{"formula": "ordered Hf1.5Zr0.5Mn", "sg": "No. 123", "case": "V_Zr^{×} center, supercell size: 24 atoms, reference: pure elements", "xc": "SevenNet-l3i5 (machine-learned potential)", "defect formation energy [eV]": 1.47}
{"formula": "Hg8SeTe7", "sg": "Pmm2", "xc": "rSCAN", "calculated energy gap between occupied and unoccupied states [eV]": 0.000}
{"formula": "CaCu6As2", "sg": "No. 123", "case": "B_i^{×} center, calculated in a cell of 36 atoms", "xc": "r2SCAN+SOC", "near-Fermi-level density of states (DOS, window half-width ≈ 0.4 eV) [states/eV per atom]": 0.292}
{"formula": "AgCuNiSn", "sg": "No. 166", "case": "V_Sn^{×} center (next to 2 Cu and 6 Ni), calculated in a cell of 32 atoms", "xc": "r2SCAN+rVV10", "near-Fermi-level density of states (DOS, window half-width ≈ 0.4 eV) [states/eV per atom]": 0.412}
{"formula": "YTaO4 (yttrium orthotantalate)", "sg": "No. 31", "case": "V_O^{×} center (3-fold site), supercell size: 24 atoms, reference: pure elements", "xc": "HSE", "defect formation energy [eV]": 6.46}
{"formula": "In6GaBi2", "case": "(001) slab, approximately 8 Å thick, indexed in the unit cell of the ordered structure", "xc": "HSE", "calculated band-gap energy [eV]": 0.00}
{"formula": "Ca2MnBr6", "sg": "No. 12", "xc": "LDA", "remark": "doubtful", "hole eff. mass (directional harmonic avg.) [m_e]": 1.911}
{"formula": "hexagonal graphite (carbon)", "case": "Cl_C center (site 2 of 2), 2.78% Cl substitution", "xc": "GGA-PBEsol", "remark": "doubtful: the moment doesn't fit the electron count, so bands are partly filled on this k-mesh", "total magnetic moment per cell [μB]": 0.500, "maximum site-projected spin moment [μB]": 0.046}
{"formula": "ilmenite nickel titanium trioxide", "case": "Si_Ti center, 1 out of 8", "xc": "HSE", "remark": "not the ground state", "calculated maximum bandgap in the neighbourhood of the Fermi energy [eV]": 3.959, "calculated energy gap between occupied and unoccupied states [eV]": 3.959, "total magnetic moment per cell [μB]": 16, "maximum site-projected spin moment [μB]": 1.715}
{"formula": "Ge3C(010) slab", "sg": "No. 44", "case": "11.8 Å thick", "xc": "r²SCAN", "mean nearest-neighbour distance [Å]": 2.036, "height difference between the highest and lowest nuclei in the film [Å]": 10.11, "closest atom–atom distance [Å]": 1.492}
{"formula": "FePd3(100) slab", "sg": "No. 139", "case": "7.7 Å thick", "xc": "GGA-PBEsol", "near-Fermi-level density of states (DOS, window half-width ≈ 0.2 eV) [states/eV per atom]": 0.870, "spin polarisation of the electronic states near the Fermi level [%]": -50.69, "maximum site-projected spin moment [μB]": 3.353}
{"formula": "TaCo7", "sg": "No. 225", "case": "Co_Ta^{×} center, calculated in a cell of 32 atoms", "xc": "GGA-PBEsol", "near-Fermi-level density of states (DOS, window half-width ≈ 0.4 eV) [states/eV per atom]": 1.184, "spin polarisation of the electronic states near the Fermi level [%]": -46.28, "total magnetic moment per cell [μB]": 38.3, "maximum site-projected spin moment [μB]": 1.775}
{"formula": "CuInTe2", "sg": "I-42d", "case": "Ge substituting for Cu, 1 in 8", "xc": "GGA-PBEsol", "energy of substitution [eV]": 1.66}
{"formula": "BaNbRhAs2(100) slab", "sg": "No. 119", "case": "8.2 Å thick", "xc": "HSE", "remark": "doubtful: it includes the strain energy of another functional's geometry", "surface formation energy [J m-2]": 1.15}
{"formula": "WTiMo2Se8", "sg": "No. 44", "case": "V_Mo^{×} center, calculated in a cell of 24 atoms", "xc": "r2SCAN+rVV10", "near-Fermi-level density of states (DOS, window half-width ≈ 0.4 eV) [states/eV per atom]": 0.426}
{"formula": "SrMo15", "sg": "R-3m", "case": "far pair", "xc": "rev-vdW-DF2", "near-Fermi-level density of states (DOS, window half-width ≈ 0.4 eV) [states/eV per atom]": 0.658}
{"formula": "Y2PdAs2(10-10) slab", "sg": "No. 186", "case": "11.0 Å thick", "xc": "r2SCAN+D3(BJ)", "near-Fermi-level density of states (DOS, window half-width ≈ 0.2 eV) [states/eV per atom]": 0.276}
{"formula": "SnGe4S2Te3", "sg": "No. 160", "xc": "GGA-PBEsol", "min. optical phonon freq. at Γ (imag. as negative) [cm-1]": 36.92}
{"formula": "Ti4AuAsN2", "sg": "No. 187", "case": "Ge_As center, 1 out of 4", "xc": "HSE", "near-Fermi-level density of states (DOS, window half-width ≈ 0.4 eV) [states/eV per atom]": 0.381}
{"formula": "ordered AlAs0.2Sb0.8", "sg": "No. 82", "case": "Al_Sb^{×} center, supercell size: 40 atoms, reference: pure elements", "xc": "GGA-PBEsol", "remark": "doubtful", "defect formation energy [eV]": 2.56}
{"formula": "hP16-WB3", "sg": "P63/mmc", "case": "neutral N interstitial, 48-atom cell, B-rich", "xc": "r²SCAN", "defect formation energy [eV]": 4.46}
{"formula": "AgCu7", "case": "(100) slab, approximately 7 Å thick", "xc": "LDA", "near-Fermi-level density of states (DOS, window half-width ≈ 0.2 eV) [states/eV per atom]": 0.317}
{"formula": "CsCl-type CaHg", "sg": "Pm-3m", "xc": "r²SCAN", "lattice constant a [Å]": 3.760, "experiment": "a = 3.758 Å (CsCl type)"}
{"formula": "Ti2V2Mn(110) slab", "sg": "No. 139", "case": "8.5 Å thick", "xc": "HSE", "workfunction [eV]": 4.77}
{"formula": "B19 TiAu(100) slab", "case": "13.8 Å thick", "xc": "GGA-PBEsol", "surface formation energy [J m-2]": 1.81}
{"formula": "Ca2AlGeAs", "sg": "P21/m", "case": "(010) surface, 12.7 Å film", "xc": "r2SCAN+rVV10", "ionization energy [eV]": 3.80}
{"formula": "SrHg2In2(100) slab", "sg": "No. 139", "case": "6.9 Å thick", "xc": "r²SCAN", "calculated band-gap energy [eV]": 0.00}
{"formula": "FeRhCoGa(110) slab", "sg": "No. 216", "case": "6.2 Å thick", "xc": "HSE", "near-Fermi-level density of states (DOS, window half-width ≈ 0.2 eV) [states/eV per atom]": 0.269, "spin polarisation of the electronic states near the Fermi level [%]": 0.23, "maximum site-projected spin moment [μB]": 3.490}
{"formula": "Ti3Ni4", "sg": "No. 148", "case": "Lu_Ti center, 1 out of 12", "xc": "SOGGA", "remark": "doubtful: it includes the strain energy of another functional's geometry", "energy of substitution [eV]": 0.36}
{"formula": "Hf2TaS4Se2", "sg": "No. 164", "xc": "r2SCAN+D3(BJ)", "formation energy per atom [eV atom⁻¹]": -1.56}
{"formula": "Cu3NiV4O14", "sg": "P1", "xc": "PBEsol+DMFT", "largest paramagnetic-state d-shell local moment at long times [μB]": 1.823, "maximum equal-time d-shell moment [μB]": 1.879}
{"formula": "Ta5W3", "sg": "No. 123", "xc": "HSE", "near-Fermi-level density of states (DOS, window half-width ≈ 0.4 eV) [states/eV per atom]": 0.762}